Calculated properties

When the H_{i} defect in zinc-blende indium phosphide (charge 0, spin 1/2, about C3v symmetry, nucleus: H with 1 P at 1.46 Å, part of the defect, 4.48 Å from the atom with the most spin) is calculated with DD-PBE0 on HSE06 geometries (remark: this charge is never the stable one), the isotropic ¹H hyperfine coupling a is 217 MHz, the axial ¹H hyperfine coupling b (A∥ = a + 2b) is 0.71 MHz and the net spin on the atom (in its Voronoi cell) is 0.110 electrons.
We ran PBEsol on HSE06 geometries on Ti_{Hf}-H_{i} in ferroelectric orthorhombic hafnia (charge 0, spin 1/2, about C1 symmetry, nucleus: H with 1 O at 0.97 Å, 1 Ti at 2.30 Å and 1 Hf at 2.43 Å, part of the defect, 2.3 Å from the atom with the most spin) (remark: the electron may be partly the host's own) and found that its isotropic ¹H hyperfine coupling a is 3.94 MHz, its axial ¹H hyperfine coupling b (A∥ = a + 2b) is 6.64 MHz and its net spin on the atom (in its Voronoi cell) is 0.013 electrons.
When Ga on Al's site next to interstitial H in α-Al2O3 (space group R-3c) (charge 0, spin 1/2, about C3 symmetry, nucleus: H with 1 Ga at 1.86 Å, 1 Al at 1.96 Å and 6 O at 2.02 to 2.07 Å, part of the defect and with the most spin) is calculated with PBEsol on HSE06 geometries (remark: this charge is never the stable one), the isotropic ¹H hyperfine coupling a is 1231 MHz, the axial ¹H hyperfine coupling b (A∥ = a + 2b) is 7.92 MHz and the net spin on the atom (in its Voronoi cell) is 0.586 electrons.
We ran DD-PBE0 on HSE06 geometries on Ga_{Si}-H_{i} in 4H-silicon carbide (4H polytype, charge -1, spin 1/2, on the quasi-cubic site of Si, about Cs symmetry, nucleus: H with 3 Si at 1.95 to 2.00 Å and 3 C at 2.07 to 2.11 Å, part of the defect and with the most spin) (remark: this charge is never the stable one) and found that its isotropic ¹H hyperfine coupling a is 1007 MHz, its axial ¹H hyperfine coupling b (A∥ = a + 2b) is 0.63 MHz and its net spin on the atom (in its Voronoi cell) is 0.466 electrons.
We ran HSE06 on Ga_{Mg}-H_{i} in rock-salt magnesium oxide (charge +1, spin 1/2, about C4v symmetry, nucleus: H with 1 O at 1.03 Å and 1 Ga at 1.70 Å, part of the defect and with the most spin) (remark: this charge is never the stable one) and found that its isotropic ¹H hyperfine coupling a is 53.8 MHz, its axial ¹H hyperfine coupling b (A∥ = a + 2b) is 43.3 MHz, its net spin on the atom (in its Voronoi cell) is 0.263 electrons, its net s spin on the atom (in its PAW sphere) is 0.017 electrons and its net p spin on the atom (in its PAW sphere) is 0.035 electrons.
When La on Zr's site next to interstitial H in monoclinic ZrO2 (space group P21/c) (charge +1, spin 1/2, about C1 symmetry, nucleus: H with 1 O at 0.98 Å, 1 Zr at 2.34 Å and 1 La at 2.86 Å, part of the defect, 3.98 Å from the atom with the most spin) is calculated with PBEsol on HSE06 geometries (remark: a lower, rearranged state exists), the isotropic ¹H hyperfine coupling a is -0.03 MHz, the axial ¹H hyperfine coupling b (A∥ = a + 2b) is 0.76 MHz and the net spin on the atom (in its Voronoi cell) is 0.000 electrons.
When As_{N}-H_{i} in wurtzite gallium nitride (space group P63mc) (charge 0, spin 1/2, about Cs symmetry, nucleus: H with 1 N at 1.06 Å and 1 Ga at 1.82 Å, part of the defect, 1.82 Å from the atom with the most spin) is calculated with PBEsol on HSE06 geometries (remark: this charge is never the stable one), the isotropic ¹H hyperfine coupling a is -17.0 MHz, the axial ¹H hyperfine coupling b (A∥ = a + 2b) is 30.3 MHz and the net spin on the atom (in its Voronoi cell) is 0.196 electrons.
When Ti_{Al}-H_{i} in wurtzite aluminum nitride (charge +1, spin 1/2, about Cs symmetry, nucleus: H with 1 N at 1.03 Å, part of the defect, 3.16 Å from the atom with the most spin) is calculated with DD-PBE0 on HSE06 geometries (remark: this charge is never the stable one), the isotropic ¹H hyperfine coupling a is -7.83 MHz, the axial ¹H hyperfine coupling b (A∥ = a + 2b) is 2.49 MHz and the net spin on the atom (in its Voronoi cell) is 0.006 electrons.